Calculated properties

CaAuAs (P-6m2), +3% uniaxial strain along [1-100] by MN12-SX => theoretical band gap 0.0 eV
LiCuS (P-6m2, no. 187) by revTPSS => formation energy -0.6 eV per atom
NS2 (Im-3) by rVV10 => volume 21 Å³ per atom
ZnRhCuSi (F-43m, no. 216) by HSE06 => volume 13 Å³ per atom
Au4GeBi2S (I-42m, no. 121), on the lattice of In4GeBi2S by SevenNet-l3i5 (machine-learned potential) (remark: without LO-TO splitting) => highest zone-center phonon 262 cm⁻¹
Y2CuAgSn (Amm2) by PBEsol => bulk modulus 78 GPa
TiPdPb (F-43m, no. 216) by PET-OMAD-S (machine-learned potential) (remark: without LO-TO splitting) => highest zone-center phonon 198 cm⁻¹
CaMoS4 (I4_1/a, no. 88) by PBEsol => formation energy -0.9 eV per atom